Simulation summary

At the MACE-MPA-0 (machine-learned potential) level, Ti2ZnSn intermetallic (I4/mmm, no. 139) shows a G_VRH of 58.95 GPa, a polycrystalline Young's modulus (Hill) of 150.8 GPa, a second-order elastic constant C11 of 159.6 GPa, a second-order elastic constant C12 of 80.49 GPa, a second-order elastic constant C13 of 94.22 GPa and a second-order elastic constant C33 of 171.4 GPa.